Computed values

At the HSEsol level, a zinc–zinc defect pair (ZnAl–ZnAl) in α-Al2O3 (most favourable atomic arrangement for each defect charge) (remark: the spin is unsure; not checked against measurements) shows a relaxation volume (charge +1, Fermi level at the valence band top) of 7.9 Å³ and a relaxation volume (charge +1, Fermi level at the conduction band bottom) of 15.9 Å³.

According to r2SCAN, Be on Si's site next to Mg on Si's site in 4H-SiC (space group P63mc) (in its lowest form at each charge) (remark: not checked against measurements) has a relaxation volume (charge 0) of 5.8 Å³, a slope of the formation energy with tensile biaxial strain in the (001) plane (charge 0) of -112 meV/%, a slope of the formation energy with tensile strain under uniaxial stress along [100] (charge 0, minimum over orientations) of -87 meV/% and a slope of the formation energy with tensile strain under uniaxial stress along [100] (charge 0, maximum over orientations) of 13 meV/%.

According to r2SCAN, a lutetium–fluorine defect pair (LuHf–FO) in monoclinic HfO2 (space group No. 14) (most favourable atomic arrangement for each defect charge) (remark: not checked against measurements) has a relaxation volume (charge 0) of 4.7 Å³, a slope of the formation energy with tensile biaxial strain in the (001) plane (charge 0) of -75 meV/% and a slope of the formation energy with tensile strain under uniaxial stress along [100] (charge 0) of -34 meV/%.